DFT results

Compound; System; Theory; Remark; Result
reaction Co(iPr-amd)2* → Co(CH3CH(CH2)NC(CH3)NCH(CH3)CH3)(iPr-amd)* + H* on Co/Si-terminated CoSi(100); iPr-amd: N,N'-diisopropylacetamidinate; harmonic transition-state theory on optB88-vdW//rev-vdW-DF2; "the same calculation in rev-vdW-DF2 missed its lab check on barriers; close to its periodic image, so may depend on the cell's size; the barrier may be too low, as DFT didn't follow the whole path"; "log10 of the forward rate constant in s⁻¹ (200 °C) 6.7; log10 of the forward rate constant in s⁻¹ (300 °C) 7.6; log10 of the forward rate constant in s⁻¹ (400 °C) 8.3"
reaction chain-C6* → CCCCC* + C* on Al-terminated γ-TiAl(110); chain-C6: a chain of bare carbon atoms; harmonic transition-state theory on rev-vdW-DF2; "this method missed its lab check on barriers; the surface itself rearranges; a much lower path may exist"; "log10 of the forward rate constant in s⁻¹ (200 °C) -0.7; log10 of the forward rate constant in s⁻¹ (300 °C) 1.8; log10 of the forward rate constant in s⁻¹ (400 °C) 3.5; log10 of the backward rate constant in s⁻¹ (300 °C, per site at unit coverages) -0.9"
conversion of surface-bound cyclo[C(CHCH₂)CHCHCHCHCH] to cyclo[C(CHCH)CHCHCHCHCH] by O adatoms, with OH* as co-product, on Mo(110); -; harmonic transition-state theory on optB88-vdW//rev-vdW-DF2; the same calculation in rev-vdW-DF2 missed its lab check on barriers; "log10 of the forward rate constant in s⁻¹ (200 °C, per site at unit coverages) -1.0; log10 of the forward rate constant in s⁻¹ (300 °C, per site at unit coverages) 1.4; log10 of the forward rate constant in s⁻¹ (400 °C, per site at unit coverages) 3.2; log10 of the backward rate constant in s⁻¹ (300 °C, per site at unit coverages) 8.7"
SiBrI(a) → SiI(a) + Br(a) on the Si-terminated (111) face of TiSi₂, Strukturbericht C54; -; harmonic transition-state theory on rev-vdW-DF2; "this method missed its lab check on barriers; the saddle has no imaginary mode on a rigid slab"; "log10 of the forward rate constant in s⁻¹ (200 °C) 8.1; log10 of the forward rate constant in s⁻¹ (300 °C) 8.8; log10 of the forward rate constant in s⁻¹ (400 °C) 9.4; log10 of the backward rate constant in s⁻¹ (300 °C, per site at unit coverages) 8.6"
scission of surface-bound CNC(CH₂)NC into surface-bound CH₂CNC and CN on Co(0001); -; harmonic transition-state theory on optB88-vdW//rev-vdW-DF2; the same calculation in rev-vdW-DF2 missed its lab check on barriers; "log10 of the forward rate constant in s⁻¹ (200 °C) -0.6; log10 of the forward rate constant in s⁻¹ (300 °C) 1.6; log10 of the forward rate constant in s⁻¹ (400 °C) 3.2; log10 of the backward rate constant in s⁻¹ (300 °C, per site at unit coverages) 4.5"
surface reaction C₆H₆(ads) → cyclo[CCHCHCHCHCH](ads) + H(ads) on Rh(211); -; harmonic transition-state theory on rev-vdW-DF2; this method missed its lab check on barriers; "log10 of the forward rate constant in s⁻¹ (200 °C) 5.6; log10 of the forward rate constant in s⁻¹ (300 °C) 7.0; log10 of the forward rate constant in s⁻¹ (400 °C) 8.0; log10 of the backward rate constant in s⁻¹ (300 °C, per site at unit coverages) 7.3; log10 of the reaction probability per collision from the gas (300 °C) 0.0"
reaction Ir(cyclo[CH2CH2CHCHCH2CHCHCH])(EtCp)* → Ir(EtCp)* + cyclo[CH2CH2CHCHCH2CHCHCH]* on Al/Ir-terminated IrAl(110); -; harmonic transition-state theory on r2SCAN+rVV10//rev-vdW-DF2; the same calculation in rev-vdW-DF2 missed its lab check on barriers; "log10 of the forward rate constant in s⁻¹ (200 °C) 3.4; log10 of the forward rate constant in s⁻¹ (300 °C) 5.1; log10 of the forward rate constant in s⁻¹ (400 °C) 6.3; log10 of the backward rate constant in s⁻¹ (300 °C, per site at unit coverages) 0.2"
the reaction Al(CH3)2* + RuCl2(CO)3* → Al(CH3)2Cl* + RuCl(CO)3* on Al-terminated RuAl(100); -; harmonic transition-state theory on r2SCAN+rVV10//rev-vdW-DF2; "the same calculation in rev-vdW-DF2 missed its lab check on barriers; close to its periodic image, so may depend on the cell's size; no saddle, as the path falls straight to the products"; "log10 of the forward rate constant in s⁻¹ (200 °C, per site at unit coverages) 12.7; log10 of the forward rate constant in s⁻¹ (300 °C, per site at unit coverages) 12.6; log10 of the forward rate constant in s⁻¹ (400 °C, per site at unit coverages) 12.6; log10 of the backward rate constant in s⁻¹ (300 °C, per site at unit coverages) 2.0"
scission of surface-bound HCOOH into surface-bound HCO and OH on Ru(101̄1); -; harmonic transition-state theory on r2SCAN+rVV10//rev-vdW-DF2; the same calculation in rev-vdW-DF2 missed its lab check on barriers; "log10 of the forward rate constant in s⁻¹ (200 °C) 10.6; log10 of the forward rate constant in s⁻¹ (300 °C) 11.2; log10 of the forward rate constant in s⁻¹ (400 °C) 11.5; log10 of the backward rate constant in s⁻¹ (300 °C, per site at unit coverages) -0.5; log10 of the reaction probability per collision from the gas (300 °C) 0.0"
reaction Ta(N(CH3)2)3N* → Ta(N(CH3)2)2N* + N(CH3)2* on N-terminated ε-TaN(10-11); -; harmonic transition-state theory on RPBE//rev-vdW-DF2; -; "log10 of the forward rate constant in s⁻¹ (200 °C) 8.7; log10 of the forward rate constant in s⁻¹ (300 °C) 9.3; log10 of the forward rate constant in s⁻¹ (400 °C) 9.6; log10 of the backward rate constant in s⁻¹ (300 °C, per site at unit coverages) 0.2"
reaction Al(C2H5)2(EtCp)* → Al(C2H5)2* + (EtCp)* on Al/Co-terminated CoAl(110); -; harmonic transition-state theory on r2SCAN+rVV10//rev-vdW-DF2; "the same calculation in rev-vdW-DF2 missed its lab check on barriers; the energy of spin polarization is rev-vdW-DF2's; the slab's lower magnetic state isn't used"; "log10 of the forward rate constant in s⁻¹ (200 °C) 7.3; log10 of the forward rate constant in s⁻¹ (300 °C) 8.6; log10 of the forward rate constant in s⁻¹ (400 °C) 9.5; log10 of the backward rate constant in s⁻¹ (300 °C, per site at unit coverages) 8.9; log10 of the reaction probability per collision from the gas (300 °C) 0.0"
Langmuir-Hinshelwood step hfac* + N₂H₄* → Hhfac* + NH₂NH* on Ir(111); Hhfac: hexafluoroacetylacetone (enol), hfac: hexafluoroacetylacetonate; harmonic transition-state theory on r2SCAN+rVV10//rev-vdW-DF2; "the same calculation in rev-vdW-DF2 missed its lab check on barriers; a lower minimum lies just before the saddle"; "log10 of the forward rate constant in s⁻¹ (200 °C, per site at unit coverages) 13.0; log10 of the forward rate constant in s⁻¹ (300 °C, per site at unit coverages) 13.1; log10 of the forward rate constant in s⁻¹ (400 °C, per site at unit coverages) 13.0"